compound	space group	system	method	energy of formation [eV]
ordered RuGe0.125Si0.875	P4/mmm	neutral silicon vacancy defect (Vac_Si) (site 3 of 5), 32-atom supercell, elemental reference states	PET-OMat-S (machine-learned potential)	1.26